* cubic ZnS(110) covered by cubic Nb3Sn(110): r²SCAN+rVV10 (remark: this method failed a lab check: work of separation) W_sep 2.93 J/m^2
* P63/mmc Mg(10-10) on Cmc21 WP2(010): r²SCAN+rVV10 W_sep 1.54 J/m^2, closest atomic contact across the interface 2.40 angstrom, Φ(Mg) − Φ(WP2) -1.31 eV
* fcc Cu(110) covered by L12 Ni3Si(110), lattice match 3: r²SCAN+rVV10 W_sep 4.84 J/m^2, closest atomic contact across the interface 2.43 angstrom, Φ(Ni3Si) − Φ(Cu) -0.369 eV
* cubic CsPbF3(100) covered by cubic Ca3BiN(100), lattice match 2: r²SCAN+rVV10 W_sep 1.61 J/m^2, closest atomic contact across the interface 2.11 angstrom, interface dipole 0.307 eV
* tetragonal HgCdTe2(112) [zincblende (110)] covered by fluorite CaF2(110), lattice match 2: r²SCAN+rVV10 W_sep 0.228 J/m^2, closest atomic contact across the interface 2.17 angstrom, interface dipole -1.82 eV
* orthorhombic Mg2SiO4(100) covered by hexagonal AlN(10-10): r²SCAN+rVV10 W_sep 2.98 J/m^2, closest atomic contact across the interface 1.89 angstrom, interface dipole 2.06 eV
* Fd-3m Si(110) on Pnma Ca3SiO(100): r²SCAN+rVV10 W_sep 1.93 J/m^2, closest atomic contact across the interface 2.23 angstrom, interface dipole 2.78 eV
* SiC(110) (F-43m) covered by tetragonal HfO2(100): r²SCAN+rVV10 W_sep 2.44 J/m^2, closest atomic contact across the interface 1.66 angstrom, interface dipole -2.94 eV
* cubic BaSnO3(100) covered by orthorhombic CoB(110): r²SCAN+rVV10 (remark: this method failed a lab check: work of separation) W_sep 2.66 J/m^2
* P-6m2 GaSe(0001) on P-3m1 Tm2O2S(0001), fit 2: r²SCAN+rVV10 W_sep 0.293 J/m^2, closest atomic contact across the interface 3.24 angstrom, interface dipole -0.0757 eV
* cubic NaF(100) covered by hexagonal La(0001): r²SCAN+rVV10 (remark: this method failed a lab check: work of separation) W_sep 0.296 J/m^2
* rhombohedral Sr2NI(10-14) covered by fcc Al(111): r²SCAN+rVV10 (remark: this method failed a lab check: work of separation) W_sep 1.03 J/m^2
* hexagonal Co(10-11) covered by fcc Pt(111), lattice match 4: r²SCAN+rVV10 W_sep 4.96 J/m^2, closest atomic contact across the interface 2.45 angstrom, Φ(Pt) − Φ(Co) 1.03 eV
* cubic CdF2(110) covered by cubic LiZn(111), lattice match 2: r²SCAN+rVV10 (remark: this method failed a lab check: work of separation) W_sep 1.88 J/m^2
* monoclinic As2Se3(010) covered by monoclinic HfO2(10-1): r²SCAN+rVV10 W_sep 0.620 J/m^2, closest atomic contact across the interface 1.87 angstrom, interface dipole -0.631 eV
* cubic MgAu(100) covered by fcc Pd(111), lattice match 4: r²SCAN+rVV10 W_sep 3.31 J/m^2, closest atomic contact across the interface 2.53 angstrom, Φ(Pd) − Φ(MgAu) 1.89 eV
* rhombohedral CdCl2(0001) covered by δ-ZnCl2(010): r²SCAN+rVV10 W_sep 0.143 J/m^2, closest atomic contact across the interface 3.40 angstrom, interface dipole 0.285 eV
* P63/mmc Ru(10-11) on Fd-3m C(110), fit 2: r²SCAN+rVV10 (remark: this method failed a lab check: work of separation) W_sep 5.34 J/m^2
* F-43m CdSe(110) on Ia-3 Dy2O3(110): r²SCAN+rVV10 W_sep 0.681 J/m^2, closest atomic contact across the interface 2.20 angstrom, interface dipole 1.42 eV
* interface between Ir(001) and MgF2(110): r²SCAN+rVV10 (remark: this method failed a lab check: a work of adhesion's change between two substrates) W_sep 0.670 J/m^2, adhesion work (no more than twice the surface energy of the metal) 0.671 J/m^2, θc 144 deg
* tetragonal PtS(101) covered by cubic BaZrO3(110): r²SCAN+rVV10 W_sep 0.886 J/m^2, closest atomic contact across the interface 1.64 angstrom, interface dipole -1.83 eV
* interface between TiAl(101) and Zr-ended CaZrO3(010): r²SCAN+rVV10 (remark: this method failed a lab check: a work of adhesion's change between two substrates) W_sep 1.72 J/m^2, adhesion work (no more than twice the surface energy of the metal) 1.72 J/m^2, θc 99.3 deg
* hexagonal GaN(10-10) covered by CsCl-type NdCd(111), lattice match 2: r²SCAN+rVV10 (remark: this method failed a lab check: work of separation) W_sep 2.18 J/m^2
* Fm-3m PbF2(110) on I-42d CdSnAs2(110): r²SCAN+rVV10 W_sep 0.707 J/m^2, closest atomic contact across the interface 2.06 angstrom, interface dipole -0.862 eV